atomic H adsorbed on Co/Si-terminated CoSi(100) precovered with 15.4 H per nm², 1.56 nm² cell by rev-vdW-DF2 => minimum adsorbate–surface H–Co distance 1.55 angstrom, minimum adsorbate–surface H–Si distance 1.82 angstrom